Q: What does DFT-HSE06 give for Al on Hf's site next to Y on Hf's site in monoclinic HfO2 [P21/c] (charge -1, spin 1/2, about C1 symmetry, nucleus: O with 1 Al at 1.88 Å, 1 Hf at 2.14 Å and 1 Y at 2.53 Å, with the most spin) (remark: this charge is never the stable one)?
A: The Np↑ − Np↓ in the atom's PAW sphere is 0.453 electrons.